{"compound": "NH3 on unpassivated, bare Ni(111)", "system": "molecularly adsorbed at 1.20 per nm²", "method": "vdW-DF2", "shortest bond from adsorbate N to surface Ni [Å]": 2.10}
{"compound": "Ta(NtBu)(NEt2)3 adsorbed on bare NiSi(010), in the setting Pnma, whose b is the shortest axis", "system": "molecularly adsorbed at 0.44 per nm²", "method": "r²SCAN+rVV10", "remark": "the thin slab distorts; the surface is metastable, as it has a lower form", "shortest bond from adsorbate N to surface Ni [Å]": 2.10, "shortest bond from adsorbate N to surface Si [Å]": 1.93, "largest Δr(Ta–N) upon adsorption [Å]": 0.199, "largest Δr(C–N) upon adsorption [Å]": 0.042, "largest change in d(C–C) from the free to the adsorbed molecule [Å]": -0.012}
{"compound": "SiH2N(C(CH3)(NCH(CH3)2))(CH(CH3)2) adsorbed on Ni-terminated δ-Ni2Si(100) (axes b < a < c)", "method": "rev-vdW-DF2", "shortest N–Ni bond length between adsorbate and surface [Å]": 2.02, "shortest H–Ni bond length between adsorbate and surface [Å]": 1.55, "shortest Si–Ni bond length between adsorbate and surface [Å]": 2.21, "minimum Si-Si bond length between adsorbate and surface [Å]": 2.77, "maximum C-C bond length within the adsorbate [Å]": 1.54, "longest intra-adsorbate C-N bond length [Å]": 1.48}
{"compound": "NH3/NiO(100) adsorption system with a bare substrate", "system": "molecularly adsorbed at 0.73 per nm²", "method": "r²SCAN+rVV10", "remark": "no Hubbard U", "shortest bond from adsorbate N to surface Ni [Å]": 2.05, "largest Δr(N–H) upon adsorption [Å]": 0.002}